Calculated properties

HgSe [P3221, #154], -2.25% axial strain along [1-100] at fixed cross-section by HSE06 -> average distance from each atom to its closest neighbor 2.489 Å, minimum first-shell coordination distance d_min of Se 2.489 Å, maximum first-shell bond length around selenium 2.491 Å
AgInSTe [Cc, #9] by HSE06 -> ΔE_f -0.47 eV atom⁻¹
CoCu8 [I4/mmm, #139] by PET-OMat-S (machine-learned potential) -> lowest optical phonon frequency at Γ (imaginary shown as negative) 145.9 cm-1
Ti5CuAl4 [P4/mmm, #123] by PBEsol -> electronic DOS in a window of about ±0.2 eV centered on the Fermi energy 0.848 states/eV per atom, polycrystalline shear modulus in the Voigt-Reuss-Hill approximation 68.91 GPa, Young's modulus E in the Hill approximation 174.4 GPa, second-order elastic constant C11 198.3 GPa, second-order elastic constant C12 72.30 GPa, second-order elastic constant C13 99.62 GPa